Calculated properties

| crystal | system | method | remark | E_def,surf [eV] | ΔE_def of the adsorbate [eV] | interaction energy between the deformed adsorbate and the deformed surface [eV] | adsorption energy contribution from nonlocal vdW correlation [eV] |
|---|---|---|---|---|---|---|---|
| Si(nPr)(OMe)3 adsorbed on amorphous SiO2 with 4.1 Si-CH3 per nm² | coverage 0.69 per nm², intact | r2SCAN+rVV10 | one small patch, and a learned potential made the glass | 0.02 | 0.02 | -0.75 | -0.49 |